crystal, symmetry, case, method, remark, mean bond-length relaxation (d_relaxed − d_ideal)/d_ideal from the ideal cut [%], greatest width of the nanowire between atomic centres [Å]
TaN (tantalum mononitride), P-6m2, "isolated [2-1-10] nanowire with a diameter of 1.56 nm, made, modeled as a periodic Ta26N26 cell of 52 atoms", DFT-r2SCAN, "magnetic here, unlike the bulk, perhaps spuriously", -1.5, 14.1